When the reaction O-H* + Ru(C6H6)(chd) → O-Ru(C6H6)(chd·H)* (Ru(C6H6)(chd) = (benzene)(1,3-cyclohexadiene)ruthenium) on OH- and NH-terminated β-Si3N4(0001) (6.0 OH/nm², 6.0 NH/nm²) (1.50 nm² surface unit cell) is calculated with HSE06-D3(BJ)//r2SCAN+rVV10 (remark: r2SCAN+rVV10 missed its lab check on barriers; a lower path may exist; the saddle may be that of another motion; the slab has a lower form), the activation barrier (from the adsorbed state) is 0.82 eV and the transition-state energy (relative to the separated reactants) is 0.03 eV.
We ran r2SCAN+rVV10 on the reaction Ru(tmm)(CO)3 → Ru(tmm)(CO)2* + CO (Ru(tmm)(CO)3 = tricarbonyl(trimethylenemethane)ruthenium) on amorphous HfO2 with a surface F density of 6.7 nm⁻² (1.19 nm² surface unit cell) (remark: this method missed its lab check on barriers; one patch of a glass that a learned potential made; the slab has a lower form) and found that its activation barrier (from the adsorbed state) is 1.71 eV and its transition-state energy (relative to the separated reactants) is 0.63 eV.
When the reaction Ru(dmbd)(CO)3 → Ru(dmbd)(CO)2* + CO (Ru(dmbd)(CO)3 = tricarbonyl(2,3-dimethylbutadiene)ruthenium) on (110)-oriented silicon terminated with one hydrogen per topmost surface atom (1.25 nm² surface unit cell) is calculated with optB88-vdW//r2SCAN+rVV10 (remark: r2SCAN+rVV10 missed its lab check on barriers), the activation barrier (from the adsorbed state) is 1.53 eV and the transition-state energy (relative to the separated reactants) is 0.90 eV.
We ran rev-vdW-DF2//r2SCAN+rVV10 on the reaction CH3O3S* → CH3O2S* + O* at a full inhibitor layer of methanesulfonic acid (bound by MeSO3H → CH3SO3* + ½ H2; 5.6 per nm²) on bare TiN(100) (1.78 nm² cell) (remark: r2SCAN+rVV10 missed its lab check on layers' densities and losses) and found that its activation barrier is 1.81 eV.
We ran optB88-vdW//r2SCAN+rVV10 on the reaction Ru(acac)3 → Ru(acac)2* + acac* (Ru(acac)3 = tris(acetylacetonato)ruthenium) on bare cubic TaN(100), distorted (1.54 nm² surface unit cell) (remark: r2SCAN+rVV10 missed its lab check on barriers; crowded by its periodic images; from a constrained structure, not a true saddle; its electronic state is in doubt; the adsorbed molecule has a nearly broken bond; the ideal slab's distortion is peculiar to this cell) and found that its activation barrier (from the adsorbed state) is 0.67 eV.
When the reaction O-H* + Ru(cymene)(chd) → O-Ru(chd)(cymene·H)* (Ru(cymene)(chd) = (1,3-cyclohexadiene)(p-cymene)ruthenium) on hydroxylated monoclinic ZrO2(-111) with 4.5 bridging OH nm⁻² (1.33 nm² surface unit cell) is calculated with r2SCAN+rVV10 (remark: this method missed its lab check on barriers; a lower path may exist), the activation barrier (from the adsorbed state) is 1.72 eV and the transition-state energy (relative to the separated reactants) is 0.53 eV.
We ran rev-vdW-DF2//r2SCAN+rVV10 on the reaction Ge-H* + RuO4 → Ge-(RuO4·H)* on Si0.5Ge0.5(100), with OH on each dimer's Si and H on its Ge, on alternate sides of the row (1.22 nm² cell) (remark: r2SCAN+rVV10 missed its lab check on barriers; a lower, reacted state exists; an electron probably moves on adsorption; its electronic state is in doubt; one random arrangement of the alloy) and found that its activation barrier (from the adsorbed state) is 0.07 eV.
We ran r2SCAN+rVV10 on the reaction Ru(C6H6)(chd·H)* + H2 → RuH(C6H6)* + chd·H2 on amorphous WO3 with 4.1 OH per nm² (a model of tungsten's native oxide), carrying the product of O-H* + Ru(C6H6)(chd) → O-Ru(C6H6)(chd·H)* (1.46 nm² surface unit cell) (remark: not checked against measurements; a lower path may exist; one patch of a glass that a learned potential made) and found that its activation barrier (from the adsorbed state) is 0.62 eV and its transition-state energy (relative to the separated reactants) is 0.54 eV.
We ran rev-vdW-DF2//r2SCAN+rVV10 on the reaction Ru(EtCp)2 → C14H17Ru* + H* (by C-H scission; Ru(EtCp)2 = bis(ethylcyclopentadienyl)ruthenium) at a full inhibitor layer of (dimethylamino)trimethylsilane (bound by SiMe3(NMe2) → SiC5H14N* + ½ H2; 2.0 per nm²), less one molecule per cell, on clean (100) facet of Cu (1.01 nm² surface unit cell) (remark: not checked against measurements; crowded by its periodic images) and found that its activation barrier (from the adsorbed state) is 1.25 eV.
When the reaction Hf(OiPr)4 → Hf(OiPr)3* + OiPr* (Hf(OiPr)4 = tetraisopropoxohafnium) on clean (0001) facet of Co (1.47 nm² surface unit cell) is calculated with r2SCAN+rVV10 (remark: this method missed its lab check on barriers), the activation barrier (from the adsorbed state) is 0.42 eV and the transition-state energy (relative to the separated reactants) is -2.21 eV.
When the reaction CH3O3S* → CH3* + O3S* at a full inhibitor layer of methanesulfonic acid (bound by MeSO3H → CH3SO3* + ½ H2; 5.9 per nm²) on clean (110) facet of Mo (1.54 nm² surface unit cell) is calculated with rev-vdW-DF2//r2SCAN+rVV10 (remark: r2SCAN+rVV10 missed its lab check on layers' densities and losses; from a constrained structure, not a true saddle; its electronic state is in doubt; other bonds change too; the path was followed in a higher electronic state; the saddle may be that of another motion), the activation barrier is 1.38 eV.
We ran HSE06-D3(BJ)//r2SCAN+rVV10 on the reaction MoCl5 → MoCl4(Cl)* + Cl* (in which the surface's Si-Cl bond parts, with what it took from the surface in brackets) on α-cristobalite SiO2(101) with 4.9 Cl per nm² (1.63 nm² cell) (remark: r2SCAN+rVV10 missed its lab check on barriers) and found that its activation barrier (from the adsorbed state) is 1.46 eV and its transition-state energy (relative to the separated reactants) is 0.92 eV.
We ran RPBE//r2SCAN+rVV10 on the reaction C2H5O* → C2H4O + H* at a full inhibitor layer of ethanol (bound by EtOH → C2H5O* + H*; 5.1 per nm²) on clean C54-TiSi2(001) (1.57 nm² surface unit cell) (remark: r2SCAN+rVV10 missed its lab check on layers' densities and losses; a lower path may exist; the slab has a lower form) and found that its activation barrier is 2.02 eV and its largest barrier from a minimum on the path itself is 1.90 eV.
When the reaction Ru(EtCp)2 → C14H17Ru* + H* (by C-H scission; Ru(EtCp)2 = bis(ethylcyclopentadienyl)ruthenium) at a full inhibitor layer of acetic acid (bound by AcOH + OH* → C2H3O2* + H2O; 4.1 per nm²) on amorphous MoO3 with 4.1 OH per nm² (a model of molybdenum's native oxide) (1.46 nm² cell) is calculated with r2SCAN+rVV10 (remark: not checked against measurements; a structure isn't fully relaxed; its electronic state is in doubt; one patch of a glass that a learned potential made; other bonds change too; the reference layer relaxed to a lower form), the activation barrier (from the adsorbed state) is 0.58 eV.
We ran r2SCAN+rVV10 on the reaction MoCl5 → MoCl4* + Cl* on clean (10-10) facet of Ru (0.92 nm² surface unit cell) (remark: this method missed its lab check on barriers; r2SCAN+rVV10's magnetism here may be an artefact) and found that its activation barrier (from the adsorbed state) is 0.22 eV and its transition-state energy (relative to the separated reactants) is -7.14 eV.
We ran HSE06-D3(BJ)//r2SCAN+rVV10 on the reaction MoH(C5H5)2* + H2 → MoH2(C5H5)* + CpH on O-MoH(C5H5)2*-modified a-Ta2O5 (4.7 OH per square nanometre), the chemisorbed product of O-H* + MoCp2H2 → O-MoH(C5H5)2* + H2 (1.27 nm² surface unit cell) (remark: not checked against measurements; one patch of a glass that a learned potential made; the precursor's own reaction is doubtful; the slab has a lower form) and found that its activation barrier (from the adsorbed state) is 2.10 eV, its transition-state energy (relative to the separated reactants) is 2.00 eV, its reaction energy (from the separated reactants to the adsorbed products) is 0.54 eV and its reaction energy (from the separated reactants to the separated products, with the surface annealed) is 1.90 eV.
When the reaction MoH2(C5H5)* + H2 → MoH3(C5H5)* + H* (with that H on an atom that held the fragment) on amorphous Al2O3 with 7.2 OH per nm², carrying the product of O-H* + MoCp2H2 → O-MoH2(C5H5)* + CpH (1.11 nm² surface unit cell) is calculated with optB88-vdW//r2SCAN+rVV10 (remark: not checked against measurements; one patch of a glass that a learned potential made; the slab has a lower form), the activation barrier (from the adsorbed state) is 1.24 eV, the transition-state energy (relative to the separated reactants) is 1.10 eV and the reaction energy (from the separated reactants to the adsorbed products) is 0.59 eV.
When the reaction MoO2(acac)* + H2 → MoHO(OH)(acac)* on Cu2O(100) with 5.6 bridging OH per nm² (a model of copper's native oxide), carrying the product of O-H* + MoO2(acac)2 → O-MoO2(acac)* + Hacac (1.43 nm² surface unit cell) is calculated with rev-vdW-DF2//r2SCAN+rVV10 (remark: not checked against measurements; the precursor's own reaction is doubtful), the activation barrier (from the adsorbed state) is 1.29 eV, the transition-state energy (relative to the separated reactants) is 1.19 eV and the reaction energy (from the separated reactants to the adsorbed products) is 0.31 eV.
When the reaction [C4H9S]* + MoCl5 → Cl* + [C4H9S]MoCl4 at a full inhibitor layer of butanethiol (bound by BuSH → C4H9S* + ½ H2; 7.0 per nm²) on bare Rh(111) (0.99 nm² cell) is calculated with r2SCAN+rVV10 (remark: not checked against measurements; a surface atom is drawn up, over an unknown barrier; an inhibitor lifts off the surface, over an unknown barrier; from a constrained structure, not a true saddle; r2SCAN+rVV10's magnetism here may be an artefact; the adsorbed precursor is ionized, so this holds only at about one per cell), the activation barrier (from the adsorbed state) is 3.96 eV.
We ran r2SCAN+rVV10 on the reaction [C6H6N]* + MoCl5 → Cl* + [C6H6N]MoCl4 at a full inhibitor layer of aniline (bound by aniline + OH* → C6H6N* + H2O; 3.3 per nm²), less one molecule per cell, on hydroxylated hexagonal La2O3(0001), with 10.0 OH per nm² (1.20 nm² cell) (remark: not checked against measurements; the adsorbed precursor is ionized, so this holds only at about one per cell; the slab has a lower form; the surface has many forms, and lower ones may exist) and found that its activation barrier (from the adsorbed state) is 0.24 eV.
We ran rev-vdW-DF2//r2SCAN+rVV10 on the reaction Ru(cymene)(chd·H)* + H2 → RuH(cymene)(chd·H)* + H* (with that H on an atom that held the fragment, and then RuC16H24 leaves to the gas) on amorphous TiO2 with 4.1 OH/nm² after O-H* + Ru(cymene)(chd) → O-Ru(cymene)(chd·H)* (1.46 nm² surface unit cell) (remark: not checked against measurements; a lower path may exist; one patch of a glass that a learned potential made) and found that its activation barrier (from the adsorbed state) is 1.17 eV and its transition-state energy (relative to the separated reactants) is 1.08 eV.
When the reaction Hf(OtBu)4 → Hf(OtBu)3* + OtBu* (Hf(OtBu)4 = tetrakis(tert-butoxo)hafnium) on bare NiAl(110) slab (0.92 nm² surface unit cell) is calculated with RPBE//r2SCAN+rVV10 (remark: r2SCAN+rVV10 missed its lab check on barriers; crowded by its periodic images; the saddle may be that of another motion), the activation barrier (from the adsorbed state) is 1.16 eV and the transition-state energy (relative to the separated reactants) is 3.70 eV.